Simulation summary

[HLE17] Rb6TeSF2 (Fm-3m): electron band mass = 0.35 mₑ
[DFT (PBEsol)] RbMgMnCl6 (C2) (remark: doubtful): electron band mass = 4.50 mₑ
[DFT (r2SCAN)] corundum-type Mg4Ta2O9: electron band mass = 1.27 mₑ
[AM05] Mg2Zn2SnSiO8 (C2/m): electron band mass = 0.31 mₑ